First-principles data

With DFT (r2SCAN), we obtain for a neutral Pt vacancy in Sc3PtC [Imma] (30-atom cell) a density of states within about 0.4 eV of the Fermi energy of 0.778 states/eV per atom.